Q: What does DFT (r2SCAN) give for the (001) surface plane of FeCr2Se4 (C2/m) (terminated by Se over Cr)?
A: The moment within spheres of topmost atoms (Cr) is 2.81 μB and the moment within spheres of topmost atoms (Fe) is 3.43 μB.